DFT results

RuAl (Pm-3m) (in shear on (001) along [100], other stresses relaxed) was studied in r²SCAN (remark: past the first instability in r2SCAN), where its d(Ru–Al) of the most stretched bond at shear strain γ = 17.5% equals 2.756 Å, its d(Ru–Al) of the most stretched bond at shear strain γ = 21% equals 2.795 Å, its d(Ru–Al) of the most stretched bond at shear strain γ = 24.5% equals 2.836 Å, its d(Ru–Al) of the most stretched bond at shear strain γ = 28% equals 2.877 Å and its d(Ru–Al) of the most stretched bond at shear strain γ = 31.5% equals 2.920 Å.